Calculated properties

Formula	System	Theory	Remark	Result
a free-standing (111) film of 4 cation layers cut from polar orthorhombic (Pca21) HfO2	polar axis c, bare	r2SCAN on r2SCAN+rVV10 geometries	not checked against measurements; includes the effect of the field from its faces' net charge	excess energy per surface area (mean of both faces, relative to the crystal) 1.465 J/m²; energy relative to the bulk monoclinic (P21/c) phase 575.1 meV per cation
Al(CH3CH(CH2)CH3)2Cl → Al(CH3CH(CH2)CH3)Cl + CH3CH(CH2)CH3 (all species adsorbed, Al3Ti(110), Al termination)	-	rev-vdW-DF2	this method puts whole depositions too far uphill	reaction energy (each species adsorbed separately) -0.17 eV
In-Zn-O in the amorphous phase (In:Zn at. ratio 1:5)	Zn atom (bonded to 4 O at 1.91 to 2.03 Å), defect-free, quenched sample 1	r2SCAN with semicore states	such values missed their lab check; a learned potential made the glass	quadrupole coupling C_Q of ⁶⁷Zn 23.5 MHz
amorphous SiO2 surface with an OH density of 4.1 nm⁻²	reaction Mo(CO)6 → Mo(CO)5* + CO at a full inhibitor layer of 2,2,6,6-tetramethyl-3,5-heptanedione (enol) (bound by Hthd + OH* → C11H19O2* + H2O; 1.4 per nm²), 1.45 nm² cell	rev-vdW-DF2//r2SCAN+rVV10	not checked against measurements; one patch of a glass that a learned potential made; the reference layer relaxed to a lower form; the separated products may be too high; the slab has a lower form	reaction energy (from the separated reactants to the separated products) 1.12 eV
cyclo[CCHCHCHCHCH] adsorbed on Si-terminated tetragonal MoSi2(112) precovered with 16.9 Si per nm²	1.24 nm² cell	RPBE//rev-vdW-DF2	the same calculation in rev-vdW-DF2 missed its lab check on clean surfaces; the surface itself rearranges; the layer rearranges into a lower form than its reference; the layer has a lower arrangement that the search missed	formation energy (against CH4(g) and H2(g)) 7.01 eV; change in adsorption energy from the clean surface (positive if weaker) 0.14 eV
InGaZnO4 in a low-density amorphous state at 5.53 g/cm³	O atom (bonded to 3 In at 2.06 to 2.20 Å), defect-free, quenched sample 1	HSE06 on r2SCAN geometries	such values missed their lab check; a learned potential made the glass	quadrupole coupling C_Q of ¹⁷O -3.57 MHz
amorphous 4:1:1 indium-gallium-zinc oxide	O atom (bonded to 2 In, 1 Ga and 1 Zn; 2.96 Å from the defect) at an O vacancy holding one H (charge +1; as H on metal; the missing O was bonded to 1 In and 2 Ga; nearest metals Ga at 1.8 Å, In at 2.3 Å, Ga at 2.7 Å, In at 3.6 Å and In at 3.6 Å)	r2SCAN meta-GGA	such values missed their lab check; a learned potential made the glass; the sign means little, as η is near 1	quadrupole coupling C_Q of ¹⁷O 2.25 MHz; field-gradient asymmetry η 0.99
amorphous In-Ga-Zn oxide (In:Ga:Zn = 5:1:3)	O atom (bonded to 1 In, 1 Ga and 1 Zn; to 1 In, 1 Ga and 2 Zn without the defect; 3.15 Å from the defect) at an O vacancy (charge +2; the missing O was bonded to 2 In and 2 Zn; nearest metals Zn at 2.3 Å, In at 2.6 Å, Zn at 2.8 Å, In at 2.8 Å and Ga at 3.1 Å)	r2SCAN meta-GGA	such values missed their lab check; a learned potential made the glass; includes a lasting rearrangement of the glass	quadrupole coupling C_Q of ¹⁷O 6.15 MHz; field-gradient asymmetry η 0.31
rutile SnO2	tin vacancy (V_Sn), charge -3, spin 1/2, about C1 symmetry, nucleus: O with 2 Sn at 2.06 to 2.10 Å, with the most spin	r2SCAN on HSE06 geometries	-	quadrupole coupling eQVzz/h of ¹⁷O -12.7 MHz; net spin on the atom (in its Voronoi cell) 0.834 electrons
surface reaction Al(C2H5)3(ads) + ScCl3(ads) → Al(C2H5)3Cl(ads) + ScCl2(ads) on Al/Sc-terminated Al3Sc(111)	-	rev-vdW-DF2	the saddle is only one stage's, and another may be higher; DFT didn't follow the whole path	Sc-Cl distance in the transition state (breaking bond) 3.72 Å; Al-Cl distance in the transition state (forming bond) 2.22 Å; magnitude of the transition state's imaginary frequency (rigid slab) 47 cm-1; net Bader charge on the adsorbate in the transition state -0.74 e; zero-point correction to the forward barrier -0.01 eV
otherwise hydrogen-covered Si0.5Ge0.5(001)-(2×1) surface, epitaxially strained to the Si lattice parameter (−2.0%)	reaction SiHCl3(g) → SiHCl2* + Cl* (dissociative adsorption) at the two atoms of one dimer (bare Si and bare Si), 2.36 nm² cell	transition-state theory on RPBE//r2SCAN+rVV10	r2SCAN+rVV10 missed its lab check on barriers; one random arrangement of the alloy	log10 of the rate of crossing the barrier in s⁻¹ (from the gas at 1 Torr, per free site, 400 °C) -3.1; log10 of the rate of crossing the barrier in s⁻¹ (from the gas at 1 Torr, per free site, 600 °C) -2.1; log10 of the rate of crossing the barrier in s⁻¹ (from the gas at 1 Torr, per free site, 800 °C) -1.4; log10 of the rate of crossing the barrier in s⁻¹ (from the gas at 1 Torr, per free site, 1000 °C) -0.9
tetragonal (P42/nmc) HfO2 with Al on 12.5% of the cation sites and compensating vacancies on 3.12% of the O sites	clamped to the polar phase's (111) plane at -2% biaxial strain, in its own lowest orientation, one quasi-random Hf28Al4O62 cell	r2SCAN meta-GGA	the same calculation in r2SCAN+rVV10 missed its lab check; the tetragonal cell is distorted, and is tetragonal only on average	mean static permittivity (at fixed strain) 24.3; static permittivity normal to the film (at fixed strain, with its fourfold axis at about 55° to the film's normal) 25.0; lowest principal static permittivity (at fixed strain) 17.9; middle principal static permittivity (at fixed strain) 25.4; highest principal static permittivity (at fixed strain) 29.6
dissociation of adsorbed TiH(NH) into adsorbed Ti(NH) and H on the N/Ti-terminated TiN(100) surface	-	optB88-vdW//rev-vdW-DF2	this method puts whole depositions too far uphill	reaction energy (each species adsorbed separately) 1.17 eV
polar orthorhombic (Pca21) Hf0.5Zr0.5O2 with Sc on 6.25% of the cation sites and compensating vacancies on 1.56% of the O sites	(001) film at -3% biaxial strain, one quasi-random Hf15Zr15Sc2O63 cell, single domain, axis 1 the long one and 3 along the polarization as counted from fluorite	r2SCAN+rVV10	not checked against measurements	elastic constant C11 465 GPa; elastic constant C22 401 GPa; elastic constant C33 439 GPa; elastic constant C23 165 GPa; elastic constant C13 149 GPa; elastic constant C12 225 GPa
amorphous 5:1:6 indium-gallium-zinc oxide	O atom (bonded to 3 In and 1 Zn; to 3 In without the defect; 3.36 Å from the defect) at an O vacancy holding one H (charge -1; as H on metal; the missing O was bonded to 4 In; nearest metals In at 1.7 Å, In at 2.2 Å, In at 2.3 Å, In at 2.6 Å and In at 3.7 Å)	HSE06 on r2SCAN geometries	such values missed their lab check; a learned potential made the glass; it may ionize in a larger cell; metals trap two of the electrons, and in HSE06 such forms are almost never as stable as charge +1	quadrupole coupling C_Q of ¹⁷O -2.69 MHz
vapor-phase ligand metathesis of Pt(CH2CHCH2)2 with Al(CH3)3 giving Pt(CH2CHCH2)(CH3) and Al(CH2CHCH2)(CH3)2	-	ωB97M-V//ωB97X-D3(BJ)	-	Eckart tunneling factor at the highest transition state (100 °C) 1; Eckart tunneling factor at the highest transition state (200 °C) 1; Eckart tunneling factor at the highest transition state (300 °C) 1; Eckart tunneling factor at the highest transition state (400 °C) 1